With r²SCAN-D4//ωB97X-D3(BJ), we obtain for the gas-phase dissociative electron attachment e⁻ + ZrH3(SH) → ZrH2(SH) + H⁻ (remark: not checked against measurements) an E_th (thermochemical, 0 K) of 2.28 eV.

Calculations on the fragmentation of gaseous CoCl2(NH2) into CoCl2 and NH2⁻ upon electron capture with r²SCAN-D4//ωB97X-D3(BJ) (remark: not checked against measurements) yield an E_th (thermochemical, 0 K) of 1.40 eV.

Calculations on the gas-phase dissociative ionization e⁻ + MoCl4(NCMe) → MoCl3(NCMe)⁺ + Cl + 2 e⁻ (NCMe: acetonitrile) with r²SCAN-D4//ωB97X-D3(BJ) (remark: not checked against measurements) yield an E_th (thermochemical, 0 K) of 10.32 eV.

With ωB97M-V//ωB97X-D3(BJ), we obtain for the gas-phase DEA reaction GeCl2(NH2)2 + e⁻ → GeCl(NH2)2⁻ + Cl (remark: not checked against measurements) an E_th (thermochemical, 0 K) of 1.62 eV.

Calculations on the gas-phase dissociative ionization e⁻ + W(O)H2 → W(O)H + H⁺ + 2 e⁻ with PBE0-D3(BJ)//ωB97X-D3(BJ) (remark: not checked against measurements) yield an E_th (thermochemical, 0 K) of 16.85 eV.

With CCSD(T)//ωB97X-D3(BJ), we obtain for the gas-phase dissociative electron attachment e⁻ + SnH2Cl → SnH2 + Cl⁻ (remark: not checked against measurements) an E_th (thermochemical, 0 K) of -0.75 eV.

Calculations on the gas-phase dissociative electron attachment e⁻ + InH2(OEt) → InH(OEt)⁻ + H with ωB97M-V//ωB97X-D3(BJ) (remark: not checked against measurements) yield an E_th (thermochemical, 0 K) of 1.11 eV.

Calculations on electron-impact ion-pair formation from gas-phase NbCl5 giving NbCl4⁺ and Cl⁻ with PBE0-D3(BJ)//ωB97X-D3(BJ) (remark: not checked against measurements) yield an E_th (thermochemical, 0 K) of 7.14 eV.

Calculations on the gas-phase dissociative electron attachment e⁻ + IrCp(CO)(PMe3) → Ir(CO)(PMe3)⁻ + Cp with B2GP-PLYP-D3(BJ)//ωB97X-D3(BJ) (remark: not checked against measurements) yield an E_th (thermochemical, 0 K) of 3.05 eV.

Calculations on the gas-phase dissociative electron attachment e⁻ + Rh(CNMe) → Rh⁻ + CNMe (CNMe: methyl isocyanide) with B2GP-PLYP-D3(BJ)//ωB97X-D3(BJ) (remark: not checked against measurements; an atom's spin-orbit lowering may be too small) yield an E_th (thermochemical, 0 K) of 1.34 eV.

Calculations on the gas-phase dissociative ionization e⁻ + Ir(allyl)(CO)2 → Ir(allyl)(CO)⁺ + CO + 2 e⁻ with ωB97M-V//ωB97X-D3(BJ) (remark: not checked against measurements; far from the other functionals) yield an E_th (thermochemical, 0 K) of 9.72 eV.

Calculations on the GeFCl2 + F⁺ + 2e⁻ channel in the electron ionization of gas-phase GeF2Cl2 with r²SCAN-D4//ωB97X-D3(BJ) (remark: not checked against measurements) yield an E_th (thermochemical, 0 K) of 22.59 eV.

With r²SCAN-D4//ωB97X-D3(BJ), we obtain for the gas-phase dissociative electron attachment e⁻ + GaMe(OMe)2 → Ga(OMe)2 + CH3⁻ (remark: not checked against measurements) an E_th (thermochemical, 0 K) of 3.08 eV.

Calculations on electron-impact ion-pair formation from gas-phase SnHI giving SnI⁺ and H⁻ with CCSD(T)//ωB97X-D3(BJ) (remark: not checked against measurements) yield an E_th (thermochemical, 0 K) of 8.73 eV.

Calculations on the gas-phase dissociative electron attachment e⁻ + SnH(NMe2) → SnH + NMe2⁻ with r²SCAN-D4//ωB97X-D3(BJ) (remark: not checked against measurements) yield an E_th (thermochemical, 0 K) of 2.15 eV.

With ωB97M-V//ωB97X-D3(BJ), we obtain for the gas-phase dissociative electron attachment e⁻ + SiO(OH) → Si(OH)⁻ + O (remark: not checked against measurements) an E_th (thermochemical, 0 K) of 5.32 eV.